Simulation summary

crystal, case, theory, remark, "vacuum level (VL) shift due to the adsorbate, referenced to the adsorbate-free surface [eV]"
"fluorinated monoclinic HfO2(001), with 7.6 bridging F per nm²", "reacted SiF4 (split into F3Si (on Hf and O) and F (on Hf)), coverage 0.95 per nm²", r2SCAN on r2SCAN+rVV10 geometries, "one of several forms of this termination; the surface is metastable, as it has a lower form; other products may be lower", 0.28
"hydroxylated α-cristobalite SiO2(101) (single silanols, 4.9 OH/nm²)", "intact adsorbed SrCp2, coverage = 0.61/nm2", r2SCAN on r2SCAN+rVV10 geometries, -, 0.50